C4H3CuI2N2 (P21/c) by r2SCAN+rVV10 => C44 5.0 GPa, C55 3.1 GPa, C66 5.0 GPa, C15 0.7 GPa, C25 0.0 GPa, C35 1.7 GPa
C₈H₈Br₂CoN₂S₂ (C2/c) by r2SCAN+rVV10 => C46 2.8 GPa
DyAsS (Pnma) by DFT-r2SCAN => C44 100 GPa, C55 46.1 GPa, C66 46.0 GPa
CaRhPdIn (F4̄3m) by DFT-r2SCAN (remark: elastically unstable) => C11 91.2 GPa, C12 115 GPa, C44 47.2 GPa
Sr3PBr3 (I4132) by r2SCAN+rVV10 => C11 57.2 GPa, C12 5.9 GPa, C44 9.9 GPa
Zr₄Zn₃ (P6/mmm) by DFT-r2SCAN => C11 170 GPa, C12 78.6 GPa, C13 61.9 GPa, C33 183 GPa, C44 55.0 GPa
NiSc2N2 (I4/mmm) by DFT-r2SCAN => C11 359 GPa, C12 98.9 GPa, C13 91.5 GPa, C33 411 GPa, C44 87.5 GPa, C66 144 GPa
Ca₂HfSnN₄ (P2/m) by DFT-r2SCAN => C46 -4.5 GPa
Co3RhAs4 (Pm) by DFT-r2SCAN => C44 74.5 GPa, C55 98.4 GPa, C66 96.4 GPa, C15 -2.2 GPa, C25 -5.5 GPa, C35 5.5 GPa
Y4RuIn3 (P4/mmm) by DFT-r2SCAN => C11 115 GPa, C12 41.3 GPa, C13 67.7 GPa, C33 71.8 GPa, C44 49.7 GPa, C66 46.7 GPa
C₉H₈O₄S (P1̄) by r2SCAN+rVV10 => C24 3.2 GPa, C25 1.0 GPa, C26 4.9 GPa, C34 6.7 GPa, C35 1.1 GPa, C36 1.2 GPa
Ba2ZnSb (Amm2) by r2SCAN+rVV10 => C44 13.1 GPa, C55 14.1 GPa, C66 30.6 GPa
SrAu4Zn2 (I4/mmm) by DFT-r2SCAN => C11 129 GPa, C12 95.9 GPa, C13 62.7 GPa, C33 175 GPa, C44 16.0 GPa, C66 13.2 GPa
Sc2Te5O13 (P-1) by r2SCAN+rVV10 => C45 0.5 GPa, C46 1.3 GPa, C56 -6.5 GPa
LiC₃O₃N₃H₃Cl (R3m) by r2SCAN+rVV10 => C11 90.4 GPa, C12 60.6 GPa, C13 7.0 GPa, C33 31.2 GPa, C44 0.0 GPa, C14 -2.0 GPa
Ca₂Mo₃O₈ (P1̄) by r2SCAN+U => C44 34.7 GPa, C55 46.9 GPa, C66 48.6 GPa, C14 -4.2 GPa, C15 -1.6 GPa, C16 -17.1 GPa
C4H16I4N2O2Pb (P21/c) by r2SCAN+rVV10 => C11 27.5 GPa, C12 12.9 GPa, C13 10.2 GPa, C22 39.7 GPa, C23 10.2 GPa, C33 28.4 GPa
MgV2O2(PO4)2 (P1) by r2SCAN+U => C11 205 GPa, C12 67.7 GPa, C13 67.5 GPa, C22 197 GPa, C23 67.2 GPa, C33 183 GPa
Au₃TiTe₄ (P4̄3m) by r2SCAN+rVV10 => C11 42.8 GPa, C12 19.0 GPa, C44 13.0 GPa
MnTeS4 (P2/m) by r2SCAN+rVV10 => C11 122 GPa, C12 25.1 GPa, C13 16.8 GPa, C22 128 GPa, C23 13.1 GPa, C33 29.4 GPa
Sn₃O₄ (P4₂/mbc) by DFT-r2SCAN => C11 75.0 GPa, C12 69.4 GPa, C13 36.0 GPa, C33 164 GPa, C44 24.4 GPa, C66 42.5 GPa
Ti₅RuRh₄ (P4/mmm) by DFT-r2SCAN => C11 238 GPa, C12 220 GPa, C13 169 GPa, C33 298 GPa, C44 64.4 GPa, C66 67.2 GPa
YPdSb2 (P4/nmm) by DFT-r2SCAN => C11 112 GPa, C12 50.8 GPa, C13 57.7 GPa, C33 108 GPa, C44 32.0 GPa, C66 29.6 GPa
Ta₃MnB₇ (Cmcm) by DFT-r2SCAN => C11 588 GPa, C12 160 GPa, C13 173 GPa, C22 634 GPa, C23 167 GPa, C33 597 GPa